First-principles data

BaIrPtGa2 (P4/nmm), neutral Ga on the Ir site, 30-atom simulation cell by MVS => DOS within ~0.4 eV of EF 0.444 states/eV per atom
AgZn2Ga (P4/mmm) by HISS => DOS within ~0.2 eV of EF 0.216 states/eV per atom
RuCo2NiRh2Al6 (Pmm2) by MACE-MPA-0 (machine-learned potential) => enthalpy of formation -0.79 eV/atom
Ta2WS5Se (Cm), S-site P (site 3 of 3), site fraction 1/20 by r2SCAN+SOC => DOS within ~0.4 eV of EF 0.493 states/eV per atom
MoPAs (C2/m) by DFT-r2SCAN => unit-cell parameter a 8.803 Å, b-axis length 3.258 Å, lattice parameter c 7.607 Å
MgCd3Zn2Te5S (Cm) by DFT-r2SCAN => atomic volume 30.9 A^3/atom
Pt2Te (P6_3/mmc), (10-10) surface plane, film thickness 13.5 Å by r2SCAN+SOC (remark: doubtful) => DOS within ~0.2 eV of EF 0.541 states/eV per atom
AgZnInSe3 (Cm), In-site Hg, site fraction 1/6 by PET-MAD-S 1.6 (machine-learned potential) => substitutional energy 1.42 eV
ordered Sn0.125Ge0.75Si0.125 (Cm), neutral Ge monovacancy (site 1 of 12), supercell size: 32 atoms, reference: pure elements by DFT-PBEsol => E_form 1.85 eV
Ca2Au3InAl4 (P-4m2), neutral In interstitial, 30-atom cell by DFT-PBEsol => DOS within ~0.4 eV of EF 0.371 states/eV per atom
ordered Si0.25Ge0.75O2 (P2_12_12) by DFT-HSE06 => average distance from Ge to its 4 nearest neighbors 1.732 Å
Pb3Cd3S5Se (P1), neutral Pb on the S site (site 3 of 5), 24-atom simulation cell by DFT-PBEsol => computed widest DOS gap near the Fermi level EF 0.263 eV, computed E_LUMO − E_HOMO 0.000 eV
ScSiSe3 (R-3), 2D form, N = 2 layers by HSE12 => computed smallest direct gap 2.511 eV
tantalum(IV) selenide, 2D form by SCAN+rVV10 => work function Φ 5.58 eV
BaH2SiP4O14 (P-1), O-site N (site 5 of 7), doped with 3.57% nitrogen by DFT-PBEsol => computed widest DOS gap near the Fermi level EF 4.459 eV, computed E_LUMO − E_HOMO 1.401 eV
AcTlSe2 (R-3m), (11-20) surface plane, film thickness 11.3 Å by r2SCAN+SOC (remark: doubtful: it includes the strain energy of another functional's geometry) => surface energy 0.62 J m⁻²
Mg4PtSi2 (R-3m), (11-20) surface plane, film thickness 4.4 Å by DFT-r2SCAN => surface energy 0.91 J m⁻²
ordered Sn0.625Ge0.375O (Pmm2) by rev-vdW-DF2 => atomic volume 16.6 A^3/atom
Ga2Si2O7 (P2_1/c), Ga-site Pb, site fraction 1/8 by HSE03 => computed widest DOS gap near the Fermi level EF 2.414 eV, computed E_LUMO − E_HOMO 0.998 eV, M_tot per cell 1 Bohr magnetons, largest local magnetic moment (spin contribution) 0.194 Bohr magnetons
Sr4N2BrI (R-3m), neutral interstitial Sr, 32-atom simulation cell by DFT-HSE06 => computed widest DOS gap near the Fermi level EF 1.923 eV, computed E_LUMO − E_HOMO 0.030 eV, M_tot per cell 2 Bohr magnetons, largest local magnetic moment (spin contribution) 0.210 Bohr magnetons
ordered Hg0.25Mg0.75Te (Pmm2) by DFT-HSE06 => enthalpy of formation -0.84 eV/atom
K2PbZrSe4 (P2/m), Se-site P (6-fold site), site fraction 1/16 by DFT-r2SCAN (remark: doubtful) => substitutional energy 1.97 eV
BiInO3 (R3c), Ge substituting for Bi, 1 in 8 by DFT-PBEsol => substitutional energy 1.02 eV
Rh5Cu (C2/m) by vdW-DF3-opt2 => DOS within ~0.2 eV of EF 1.602 states/eV per atom